Computed values

Within HSE06 hybrid DFT, a neutral Sc vacancy (site 3 of 3) in Sc5O2 in P-1 (28-atom cell) is found to have a mean density of states in a window of roughly ±0.4 eV centred on E<sub>F</sub> of 0.633 states/eV per atom.

Within r2SCAN meta-GGA, a neutral Na vacancy (V<sub>Na</sub>) in NaCd<sub>2</sub>GaO<sub>4</sub> in I-42m (40-atom supercell) is found to have a net spin magnetic moment per cell of 0.926 μ_B and a largest atomic spin magnetic moment of 0.089 μ_B.

A neutral Al vacancy (site 3 of 5) in InAl7N8 in Cm (32-atom cell) was studied in TASK, where its net spin magnetic moment per cell equals 3 μ_B and its largest atomic spin magnetic moment equals 0.305 μ_B.

A neutral Zn vacancy (V<sub>Zn</sub>) (site 4 of 4) in Zn<sub>7</sub>Se<sub>6</sub>Te in Imm2 (28-atom supercell, elemental reference states) was studied in TM (remark: doubtful: it includes the strain energy of another functional's geometry), where its ΔE<sub>f</sub> equals 3.01 eV.

WNi<sub>2</sub> in Immm was studied in DFT (PBEsol), where its lowest optical-branch frequency at the BZ center (negative for an imaginary mode) equals 144.0 1/cm.

A neutral Sb-on-Ni antisite (next to 8 Ni and 4 Sb) in Ni6InSb in P4/mmm (32-atom cell) was studied in r2SCAN meta-GGA (remark: doubtful: the average over energy may be far from the value at the Fermi level itself, and can even change the other way), where its mean density of states in a window of roughly ±0.4 eV centred on E<sub>F</sub> equals 0.634 states/eV per atom.

Within HSE06 hybrid DFT, a (010)-oriented surface of ordered Mg<sub>0.25</sub>Cd<sub>0.75</sub>Te in Cm (4.6 Å thick film) is found to have a calculated electronic band gap of 3.20 eV.

A (100)-oriented surface of Sc<sub>4</sub>Ru<sub>3</sub>Fe in I4/mmm (4.5 Å thick film) was studied in PBEsol+DMFT, where its largest paramagnetic-state d-shell local moment at long times equals 2.387 μ_B and its maximum instantaneous local moment of a d shell equals 2.617 μ_B.

Within r2SCAN meta-GGA, a (010)-oriented surface of V<sub>3</sub>C in Pnma (16.4 Å thick film) is found to have a mean density of states in a window of roughly ±0.2 eV centred on E<sub>F</sub> of 0.840 states/eV per atom.

A slab cut parallel to the (100) plane of SrPdZnSn<sub>2</sub> (ca. 9 Å thick, in the ordered crystal's own setting, outermost Pd sites occupied by Ni) was studied in DFT (PBEsol), where its mean density of states in a window of roughly ±0.2 eV centred on E<sub>F</sub> equals 0.555 states/eV per atom.

A (11-20)-oriented surface of Zr<sub>2</sub>GaN in R3m (6.4 Å thick film) was studied in r2SCAN+SOC, where its mean density of states in a window of roughly ±0.2 eV centred on E<sub>F</sub> equals 0.682 states/eV per atom.

A (100)-oriented surface of Cu<sub>8</sub>Si in I4/mmm (15.0 Å thick film) was studied in r2SCAN+D3(BJ)-ATM, where its surface energy per unit area equals 1.99 J/m^2.

Within DFT (PBEsol), a slab cut parallel to the (10-10) plane of FePt<sub>2</sub> (about 15 Å thick, with manganese in place of the outermost iron) is found to have an average nearest-neighbour interatomic distance of 2.521 Å, a thickness t measured between outermost atomic centres of 13.71 Å and a shortest interatomic distance between a substituted site and the remainder of the film of 2.509 Å.

La2Pd4Pt2Ga in C2/m was studied in DFT-LDA (remark: doubtful: it includes the strain energy of another functional's geometry), where its energy relative to the composition-weighted average of La<sub>2</sub>Pt<sub>6</sub>Ga and La<sub>2</sub>Pd<sub>6</sub>Ga in their C2/m forms equals -10.38 meV/atom.

A (100)-oriented surface of PtAu<sub>3</sub>In<sub>2</sub> in C2/m (19.0 Å thick film) was studied in DFT (PBEsol), where its mean density of states in a window of roughly ±0.2 eV centred on E<sub>F</sub> equals 0.314 states/eV per atom.

Within r2SCAN meta-GGA, Pd<sub>4</sub>CrCu<sub>11</sub> in Ama2 (dopants far apart) is found to have a shortest Cr–Cr distance of 4.537 Å.

Sr<sub>4</sub>In<sub>2</sub>Au<sub>6</sub>Sn<sub>7</sub>Ge in I-42m was studied in PET-OMAD-S (machine-learned potential), where its formation energy from the elements equals -0.53 eV per atom.

Within DFT (PBEsol), Fe<sub>7</sub>Co in P-6m2 (remark: without LO-TO splitting) is found to have a top zone-centre optical mode of 343 1/cm.

Within r2SCAN meta-GGA, CoNi<sub>2</sub>Al<sub>4</sub> in R-3m is found to have a lattice constant a of 4.003 Å, a c-axis lattice parameter of 19.40 Å, a mass density of 5.261 g/cm^3, an average nearest-neighbour interatomic distance of 2.425 Å and a shortest interatomic distance d<sub>min</sub> of 2.406 Å.

Within DFT (PBEsol), a (010)-oriented surface of GeS<sub>2</sub> in Fdd2 (15.0 Å thick film) is found to have an ionisation energy of 6.15 eV.

Within HISS, a La dopant on a Sr site (La<sub>Sr</sub>) (9-fold site) in Sr<sub>5</sub>MgZn<sub>2</sub> in Fmmm (1/20 substitution) is found to have a mean density of states in a window of roughly ±0.4 eV centred on E<sub>F</sub> of 0.921 states/eV per atom.

Within r2SCAN meta-GGA, Ba<sub>2</sub>Mg<sub>2</sub>As<sub>2</sub>O in I4/mmm is found to have a calculated electronic band gap of 0.67 eV.

Neutral antisite Ru on the Ge sublattice (Ru<sub>Ge</sub>) (8-fold site) in Ru<sub>3</sub>PtNi<sub>3</sub>Ge<sub>4</sub> in P3m1 (33-atom supercell) was studied in r2SCAN meta-GGA, where its mean density of states in a window of roughly ±0.4 eV centred on E<sub>F</sub> equals 0.747 states/eV per atom.

Within HSE06 hybrid DFT, a (110) film of ScAuAg (about 7 Å thick, with Cd for the outermost Ag) is found to have a mean density of states in a window of roughly ±0.2 eV centred on E<sub>F</sub> of 0.382 states/eV per atom.